Calculated properties

Within optB88-vdW, rhombohedral PtAl4Si(10-10) (R-3m, #166) (3.7 Å thick film) is found to have a work function φ of 4.77 eV.
Sb substituting for Te (next to 2 Nb and 1 V) in a sheet of Nb3VTe8 (doped with 4.17% antimony) was studied in BEEF-vdW (remark: not the ground state), where its work function φ equals 4.95 eV.
Within r²SCAN, orthorhombic Sc3Rh(010) (Pnma, #62) (12.6 Å thick film) is found to have a work function φ of 2.99 eV.
monoclinic Ti2Pt3Zn(100) (C2/m, #12) (4.1 Å thick film) was studied in r²SCAN, where its work function φ equals 4.15 eV.
A 2D form of monoclinic AgSeO3 (P21/m, #11) (layer number N = 1) was studied in rVV10, where its work function φ equals 6.12 eV.
monoclinic Hf2Ni3Cu4(001) (C2/m, #12) (18.1 Å thick film) was studied in GGA-PBEsol, where its work function φ equals 4.84 eV.
Within SCAN+rVV10, the (11-20) surface of GaAlAs2 (P-3m1) (11.2 Å film) is found to have a work function φ of 5.58 eV.
orthorhombic Ir2Ni(001) (Immm, #71) (11.7 Å thick film) was studied in GGA-PBEsol, where its work function φ equals 4.78 eV.
The (100) surface of MoRu2Ni (Imm2) (5.4 Å film) was studied in HSE, where its work function φ equals 4.40 eV.
Within v2-sregTM, orthorhombic LaRhAl2(110) (Cmcm, #63) (11.8 Å thick film) is found to have a work function φ of 4.34 eV.
rhombohedral BaNiGe2(10-10) (R-3m, #166) (11.7 Å thick film) was studied in GGA-PBEsol, where its work function φ equals 3.40 eV.
Within HSE, tetragonal TbNi2B2C(100) (I4/mmm, #139) (3.5 Å thick film) is found to have a work function φ of 4.26 eV.
A 2D form of tetragonal Nb2Se (P4/nmm, #129) (2-layer) was studied in r2SCAN+D3(BJ), where its work function φ equals 4.01 eV.
cubic Mn3Co(110) (Fm-3m, #225) (4.0 Å thick film) was studied in GGA-PBEsol (remark: doubtful), where its work function φ equals 4.74 eV.
Within TM, tetragonal SrIrPdGa2(100) (P4/nmm, #129) (8.7 Å thick film) is found to have a work function φ of 3.72 eV.
tetragonal La4HfAs5(100) (I4, #79) (9.4 Å thick film) was studied in MS1, where its work function φ equals 3.02 eV.
rhombohedral SnSi8C(11-20) (R3m, #160) (5.6 Å thick film) was studied in DFT-LDA, where its work function φ equals 4.72 eV.
Within r2SCAN+rVV10, a 2D form of monoclinic NiV2Se6 (C2/m, #12) (2-layer) is found to have a work function φ of 5.34 eV.
trigonal CoPt2Ni3(10-10) (P-3m1, #164) (9.1 Å thick film) was studied in GGA-PBEsol, where its work function φ equals 5.16 eV.
tetragonal SrNi4In2(101) (I4/mcm, #140) (11.0 Å thick film) was studied in HSE, where its work function φ equals 3.40 eV.
Within GGA-PBEsol, the (110) surface of NiSn6Bi (C2/m) (10.3 Å film) is found to have a work function φ of 4.21 eV.
orthorhombic InTeS(110) (Cmcm, #63) (11.3 Å thick film) was studied in r²SCAN, where its work function φ equals 5.00 eV.
Within HSE, the (110) surface of MnP-type PdSi (Pnma) (8.7 Å film) is found to have a work function φ of 4.61 eV.
Within optB86b-vdW, tetragonal TiVMoCo(110) (P4mm, #99) (4.3 Å thick film) is found to have a work function φ of 4.49 eV.